First-principles data

1. N vacancy near the interface of Si$_{3}$N$_{4}$ on the polar faces of Al$_{0.25}$Ga$_{0.75}$N, in Al$_{0.25}$Ga$_{0.75}$N, 0.8 Å from interface 2 (Al$_{0.25}$Ga$_{0.75}$N (000$\bar{1}$), N face, against Si$_{3}$N$_{4}$), 3 Ga + 1 Si neighbours: HSE06 hybrid DFT (remark: one site in one model) net spin moment of the cell at charge -2 1 μB, smallest Si-Ga spacing across the vacancy for defect charge -2 2.36 Å, largest Hirshfeld atomic magnetic moment, on Ga, in charge state -2 0.26 μB